Calculated properties

When neutral ruthenium on the rhodium site (site 1 of 2) in RuRh3Al4 in Pmmm, No. 47 (32-atom cell, μ_i = μ_i(pure element)) is calculated with PBEsol, the energy of formation is 0.78 eV.

When a neutral Li interstitial in Li2MnF5 in C2/c (32-atom cell, from the pure elements) is calculated with r2SCAN, the energy of formation is -2.78 eV.

When a neutral vanadium monovacancy (next to 4 Ru and 4 V) in V3Ru in Fm-3m, No. 225 (32-atom cell, Ru-rich growth conditions) is calculated with PET-OMat-S (machine-learned potential), the energy of formation is 2.76 eV.

We ran PET-OMAD-S (machine-learned potential) on a neutral indium monovacancy in InGaNAs in Pmm2, No. 25 (32-atom cell, μ_i = μ_i(pure element)) and found that its energy of formation is 0.01 eV.

We ran PBEsol on a neutral Pd vacancy in PdAuSnBi in P3m1 (36-atom cell, from the pure elements) and found that its energy of formation is 0.77 eV.

We ran N12 on a neutral Mg vacancy in Mg3Y3IrCuZn in P3 (27-atom cell, from the pure elements) (remark: doubtful: it includes the strain energy of another functional's geometry) and found that its energy of formation is 1.70 eV.

When a neutral silicon monovacancy in TiNbSi2As2 in P4mm, No. 99 (24-atom cell, μ_i = μ_i(pure element)) is calculated with SevenNet-l3i5 (machine-learned potential), the energy of formation is 1.89 eV.

When a neutral nitrogen monovacancy (site 2 of 3) in Ti6N5 in C2/m, No. 12 (33-atom cell, N-rich growth conditions) is calculated with LDA (remark: doubtful: it includes the strain energy of another functional's geometry), the energy of formation is 4.87 eV.

We ran r2SCAN+D3(BJ) on neutral interstitial hydrogen in Ca2PbI6 in P-31m, No. 162 (27-atom cell, μ_i = μ_i(pure element)) and found that its energy of formation is 2.12 eV.

When a neutral magnesium monovacancy (site 4 of 4) in Mg4Pt5Sn6 in Cm, No. 8 (45-atom cell, μ_i = μ_i(pure element)) is calculated with PBEsol, the energy of formation is 2.37 eV.

We ran r2SCAN on a neutral Al-on-In antisite in In2Al2P3As in Fmm2 (32-atom cell, from the pure elements) and found that its energy of formation is -0.65 eV.

When a neutral silver monovacancy (11-fold site) in Ag5InF8 in I-4, No. 82 (28-atom cell, μ_i = μ_i(pure element)) is calculated with PBEsol, the energy of formation is 0.31 eV.